First-principles data

Within r2SCAN+rVV10, an isolated ZnO(10-10) slab of 6 cation planes built from the P6_3mc wurtzite phase (2×1 cell, bare, doped with 1 Be for Zn per 34 Å² cell, dopants in the outermost cation layer) (remark: not checked against measurements) is found to have a solution energy (taking up wurtzite BeO and giving off wurtzite ZnO) of 0.132 eV per Be and a change in the vacuum level difference across the slab relative to the undoped slab (surface closer to the dopants minus surface farther away) of -0.11 eV.
a free-standing (110) film of 6 cation layers cut from rutile (P42/mnm) TiO2 (2×1 cell, bare, doped with 1 Be for Ti and 1 O vacancy per 38 Å² cell, dopants in the middle layers) was studied in LDA on r2SCAN+rVV10 geometries (remark: not checked against measurements), where its solution energy (taking up wurtzite BeO and giving off rutile TiO2) equals 2.049 eV per Be and its magnitude of the change in the vacuum-level step ΔE_vac due to doping equals 0.07 eV.
a free-standing (-111) slab of monoclinic (P21/c) HfO2 with 6 cation layers (bare, doped with 1 Be for Hf and 1 O vacancy per 44 Å² cell, dopants in the second cation layer) was studied in LDA on r2SCAN+rVV10 geometries (remark: not checked against measurements; includes a move of the O vacancy to the surface), where its solution energy per beryllium atom from wurtzite BeO, releasing monoclinic HfO2 equals 2.578 eV per Be and its change in the vacuum level difference across the slab relative to the undoped slab (surface closer to the dopants minus surface farther away) equals -0.28 eV.
Within r2SCAN+rVV10, an unsupported 6-cation-layer (001) slab cleaved from ferroelectric o-Hf0.5Zr0.5O2 (Pca21) (polar axis c, Hf and Zr in alternate planes, 1×2 cell, with 2 × (OH⁻ added on the positive face and H⁺ added on the negative face), doped with 1 Be for Hf and 1 O vacancy per 53 Å² cell, dopants in the outermost cation layer at the polarization's positive face) (remark: not checked against measurements; includes a lasting rearrangement of the host) is found to have a solution energy per beryllium atom from wurtzite BeO, releasing monoclinic HfO2 of 0.797 eV per Be.